Simulation summary

Within r2SCAN meta-GGA, Mg₃ZnGa₃Ge₂ (No. 189) is found to have an imaginary part of the interband dielectric function at 0.5 eV of 45, an imaginary part of the interband dielectric function at 0.75 eV of 25, an imaginary part of the interband dielectric function at 1 eV of 29, an imaginary part of the interband dielectric function at 1.25 eV of 36, an imaginary part of the interband dielectric function at 1.5 eV of 35 and an imaginary part of the interband dielectric function at 2 eV of 45.